{"formula": "Co3In2Ge2", "sg": "Immm", "case": "(010) face", "xc": "DFT-r2SCAN", "E_surf [J m⁻²]": 0.81}
{"formula": "KMgAs", "sg": "P4/nmm", "xc": "DFT-r2SCAN", "formation energy from the elements [eV/atom]": -0.85}